compound, space group, functional, result
monoclinic Ca2Mg3In2, "C2/m, No. 12", DFT-r2SCAN, ρλ along the worst axis 43.0 ×10⁻¹⁶ Ω m²
trigonal NiAl2Si, "P-3m1, No. 164", DFT-r2SCAN, ρλ along the worst axis 13.7 ×10⁻¹⁶ Ω m²
Cu5Au2Zn, I4/mmm, DFT-r2SCAN, ρλ along the worst axis 9.52 ×10⁻¹⁶ Ω m²
orthorhombic Ti2ZnO, "Cmcm, No. 63", DFT-r2SCAN, ρλ along the worst axis 85.5 ×10⁻¹⁶ Ω m²
rhombohedral Sc4CoRh2, "R-3m, No. 166", DFT-r2SCAN, ρλ along the worst axis 25.6 ×10⁻¹⁶ Ω m²
La2Ni4GeSi3, P-4m2, DFT-r2SCAN, ρλ along the worst axis 24.0 ×10⁻¹⁶ Ω m²
hexagonal HfRhPt, "P6_3/mmc, No. 194", DFT-r2SCAN, ρλ along the worst axis 18.1 ×10⁻¹⁶ Ω m²
hexagonal EuRh6Si4, "P-6m2, No. 187", DFT-r2SCAN, ρλ along the worst axis 21.2 ×10⁻¹⁶ Ω m²; transport spin polarization -28 %
tetragonal Ti3AuGa2, "P4/mmm, No. 123", DFT-r2SCAN, ρλ along the worst axis 21.2 ×10⁻¹⁶ Ω m²
Ca2Pd2Si, C2/c, DFT-r2SCAN, ρλ along the worst axis 42.1 ×10⁻¹⁶ Ω m²
tetragonal Ni2VGa, "I4/mmm, No. 139", DFT-r2SCAN, ρλ along the worst axis 21.9 ×10⁻¹⁶ Ω m²
monoclinic Pd5Bi2Sb2, "C2/m, No. 12", DFT-r2SCAN, ρλ along the worst axis 16.8 ×10⁻¹⁶ Ω m²